Calculated properties

HCl on C-type (bixbyite) In₂O₃(111) after fluorination to 3.4 bridging F per square nanometre, coverage 0.56 per nm², intact
functional: r2SCAN+rVV10
remark: at best metastable, as a reacted form is lower in r2SCAN+rVV10
shortest Cl-In bond length between adsorbate and surface: 3.08 Å
largest change in Cl-H bond length on adsorption: 0.005 Å